DFT results

According to DFT (r2SCAN), InO6RuSr2(100) (C2/m, #12) has a surface energy of 1.26 J/m2.
At the DFT (r2SCAN) level, O4SbY (P2_1/c, #14) (spin-restricted) shows a density of 6.09 g/cm³ and a cohesive energy of 5.63 eV/atom.
At the DFT (r2SCAN) level, orthorhombic-I zirconium(IV) oxide (Pbca, #61) shows an electronic permittivity by r2SCAN of 5.08. Experimentally, ZrO2 (phase not stated) has an electronic permittivity of 4.8 (refractive index squared).
At the r2SCAN+rVV10 level, CaO6Sc4 (Cmcm, #63) shows an elongation of the equilibrium shape of 1, a flatness of the equilibrium shape of 1.055, a mean surface energy of the equilibrium shape of 1.36 J/m² and a formation energy of a 5 nm particle of -3.408 eV per atom.
According to DFT (r2SCAN), Ge2Ni2Sr (I4/mmm, #139) has a volume of 17.8 Å³/atom.
At the DFT (r2SCAN) level, MoO32S8Te7 (P1, #1) (remark: the magnetic order is undecided) shows a largest atomic moment of 0.98 μB, a magnetisation of 0.03 T and a lead of parallel spins over the best other order of 0.0 meV per magnetic atom.
According to DFT (r2SCAN), LaMo2O6 (P-31m) has a volume of 13.8 Å³/atom.
According to DFT (r2SCAN), chalcopyrite zinc germanium diphosphide(110) has a surface energy of 0.89 J/m2.
According to the study of adsorption in HSE06 (starting from r2SCAN's structures), CuHfTi(110) (P4/nmm, #129) has an adsorption energy of N by HSE06 of -3.60 eV.
According to r2SCAN, against HSE06's band edges, substitutional N on the O site (N_O) in silicon(IV) oxide (Ibam, #72) has a defect's donor level, below the conduction-band bottom of 6.44 eV, a defect's acceptor level, above the valence-band top of 3.64 eV, a defect's deepest level, from the nearer band edge of 3.64 eV, a peak of the defect's emission of 2.62 eV and a defect's classical barrier to capture of 1.26 eV.
According to DFT (r2SCAN), La3N6Ti2(103) (I4/mmm, #139) has a surface energy of 1.15 J/m2.
According to r2SCAN+rVV10, AgAl2CuTe4 (I-4, #82) has a formation energy of -0.39 eV/atom.
According to DFT (r2SCAN), BiI10O30Rb4Sc (C2, #5) has a calculated band gap of 3.56 eV.
At the r2SCAN+D4 level, Hg2NO4 (P2_1/c, #14) shows a volume of 15.0 Å³/atom.
At the DFT (r2SCAN) level, Rh2ScSn2 (Pmmn, #59) shows a bulk modulus of 131 GPa.
According to r2SCAN+rVV10, Tm4GeSe3 (I4/mmm) (remark: 90% if the elements aren't told apart) has a share of the equilibrium shape on its main form of face of 59 %.